Computed values

## ZnAgAu2 (P4/mmm)
PBEsol results
average volume per atom: 16.1 A^3/atom

## ordered Mg0.4Cd0.6S0.6Se0.4 (R3m)
HSE06 results
average volume per atom: 25.7 A^3/atom

## Pb4GeSe5 (I4)
SevenNet-0 (machine-learned potential) results
average volume per atom: 29.2 A^3/atom

## Pb4MgS2Se3 (R3m)
PBEsol results
average volume per atom: 25.7 A^3/atom